Ga$_7$AlAs$_7$Sb (R3m), neutral antisite Sb on the Ga sublattice (site 3 of 7), calculated in a cell of 48 atoms / DFT (LDA) (remark: doubtful) / total spin moment m$_s$ of the cell 0.231 μ_B / highest spin moment of any atom 0.050 μ_B
tetragonal SrHfO3 (I4/mcm), Na substituting for Hf, 25% Na / DFT (LDA) (remark: doubtful: the moment doesn't fit the electron count, so bands are partly filled on this k-mesh) / total spin moment m$_s$ of the cell 1.102 μ_B / highest spin moment of any atom 0.269 μ_B
triclinic La$_2$W$_2$O$_9$, W-site Ba (5-fold site), on 1 of 4 sublattice sites / r2SCAN+D3(BJ) / total spin moment m$_s$ of the cell 4 μ_B / highest spin moment of any atom 0.859 μ_B
GeBi$_2$Te$_4$ (R$\bar{3}$m), Ge-site Ta, on 1 of 4 sublattice sites / DFT (LDA) (remark: doubtful: the moment doesn't fit the electron count, so bands are partly filled on this k-mesh) / total spin moment m$_s$ of the cell 2.571 μ_B / highest spin moment of any atom 1.143 μ_B
KAgOsCl6 (P312), Se substituting for Cl, 1 in 18 / DFT (r2SCAN) / total spin moment m$_s$ of the cell 5 μ_B / highest spin moment of any atom 1.264 μ_B
RaCa2Sb2 (P-3m1), S substituting for Sb, 1 in 12 / DFT (PBEsol) (remark: doubtful) / total spin moment m$_s$ of the cell 0.319 μ_B / highest spin moment of any atom 0.010 μ_B
Sr$_3$VSi$_2$O$_8$ (P$\bar{3}$m1), neutral antisite vanadium on the Si sublattice, calculated in a cell of 42 atoms / DFT (PBEsol) / total spin moment m$_s$ of the cell 10 μ_B / highest spin moment of any atom 2.049 μ_B
nickel aluminate (Imma), neutral antisite Al on the Ni sublattice, calculated in a cell of 28 atoms / DFT (r2SCAN) / total spin moment m$_s$ of the cell 5 μ_B / highest spin moment of any atom 1.527 μ_B